compound	space group	system	functional	result
AuIn2	Fm-3m	at 2 GPa	PBE	DOS within ~0.2 eV of E_F 0.336 states/eV per atom; mean carrier speed at the Fermi energy 11.54 10⁵ m/s
CaCuO2	P4/mmm	+1% biaxial strain in the (100) plane	PBEsol	DOS within ~0.2 eV of E_F 0.176 states/eV per atom; mean carrier speed at the Fermi energy 6.687 10⁵ m/s; intraband plasma frequency ω_p (isotropic average) 4.326 eV; ⟨ρλ⟩ (orientational average) 18.47 10⁻¹⁶ Ω m²; ΔE vs. the undeformed cell 1.642 meV per atom; mean biaxial stress (tension positive) 2.202 GPa
RuMo	R-3m, rhombohedral	-	r2SCAN	DOS within ~0.2 eV of E_F 0.961 states/eV per atom; mean carrier speed at the Fermi energy 5.857 10⁵ m/s; intraband plasma frequency ω_p (isotropic average) 8.743 eV; in-plane Drude plasma frequency 9.289 eV; Drude plasma frequency for light polarized along c 7.533 eV; ⟨ρλ⟩ (orientational average) 4.705 10⁻¹⁶ Ω m²
TiNbB	P3m1	-	vdW-DF-cx	DOS within ~0.2 eV of E_F 0.727 states/eV per atom; mean carrier speed at the Fermi energy 2.735 10⁵ m/s